Crystal	Case	Theory	Remark	Result
Ca/Si co-substituted wurtzite GaN with cation-site fractions of 8.33% Ca and 8.33% Si	zero pressure, one Ga40Ca4Si4N48 SQS	r2SCAN+rVV10	-	volume per cation site 23.12 Å³; lattice parameter ratio c/a 1.628; ⟨u⟩ 0.3770
polar orthorhombic (Pca21) HfO2 with Ga on 12.5% of the cation sites and Nb on 12.5% of the cation sites	unstressed, one Hf24Ga4Nb4O64 SQS, +P to −P along the lowest unconstrained path located, 32 f.u. switched	r2SCAN+rVV10	the saddle is unconfirmed	average volume per cation in the transition-state structure 33.01 Å³; calculated energy gap (at the transition state) 3.69 eV